First-principles data

formula  symmetry  system  method  result
barium nickelate  No. 62  -  r²SCAN+U  theoretical minimum direct band gap 2.02 eV
sodium hafnate  No. 12  -  DFT-r2SCAN  electronic dielectric permittivity ε_el (r2SCAN meta-GGA) 3.26
LiDyO2 (lithium dysprosium oxide)  No. 166  -  r²SCAN+rVV10, without spin-orbit coupling, averaged at 300 K, over all directions  average effective mass of holes 2.08 m₀
AgScV2O7 (silver scandium vanadium oxide)  No. 14  -  DFT-HSE06  V/N 15.2 Å³/atom
Sc2GeTe  No. 129  -  DFT-r2SCAN  bulk modulus B_0 62 GPa
spinel MnRh2O4  -  -  r²SCAN+U  largest atomic magnetic moment 4.04 Bohr magnetons; μ_0M 0.00 T; energetic preference for ferromagnetism over the lowest-lying alternative ordering -10 meV per magnetic atom
Ti3GeSiN6  No. 11  -  DFT-r2SCAN  formation enthalpy -1.33 eV per atom
BaCaGa4O8  Imm2  (100) surface  DFT-r2SCAN  γ_surf 1.16 J/m^2
Y2Bi4S9 (yttrium bismuth sulfide)  No. 12  -  HSE06+D3  magnetic moment 0.00 μB/atom
InSnNb2S4 (indium tin niobium sulfide)  No. 164  (0001) facet  r²SCAN+rVV10  WF 6.14 eV
InTe3 (indium telluride)  No. 129  -  r²SCAN+rVV10  magnetic moment 0.00 μB/atom
Ga5As3S3  No. 33  -  r²SCAN+rVV10  V/N 22.5 Å³/atom